When Ba2TiNbO6 (P4/mmm) (+2% biaxial strain in the (001) plane) is calculated with PET-OMat-S (machine-learned potential), the energy relative to the unstrained cell is 10.12 meV/atom and the mean in-plane stress, positive in tension is 5.804 GPa.
When ordered Hg0.25Zn0.75S (Pm) (+2% biaxial strain in the (010) plane) is calculated with r²SCAN, the energy relative to the unstrained cell is 6.599 meV/atom and the mean in-plane stress, positive in tension is 2.502 GPa.
We ran CHGNet 0.3.0 (machine-learned potential) on CrO (P4_2/mmc) (-1.6% biaxial strain in the (001) plane) and found that its energy relative to the unstrained cell is 2.796 meV/atom and its mean in-plane stress, positive in tension is -2.244 GPa.
When ordered ScIn0.5Ga0.5O3 (R3) (-2.25% uniaxial strain along [11-20], other dimensions held) is calculated with GGA-PBE, the energy relative to the unstrained cell is 5.981 meV/atom and the uniaxial stress, positive in tension is -6.856 GPa.